First-principles data

Calculations on Bi2In2AuAg3Sn2 in P3m1 with vdW-DF3-opt2 (remark: doubtful: it includes the strain energy of another functional's geometry) yield a mixing energy relative to SnAu2InBi and SnAg2InBi in the P3m1 structure of 90.14 meV atom⁻¹.

With r2SCAN+D3(BJ)-ATM, we obtain for BiInAuAgSn in P3m1 (remark: doubtful: the cell and its end members may not have kept one structure) a mixing energy relative to SnAu2InBi and SnAg2InBi in the P3m1 structure of 82.61 meV atom⁻¹.